DFT results

Ga5P4As (I-4m2)
functional: DFT (PBEsol)
formation energy from the elements: -0.38 eV per atom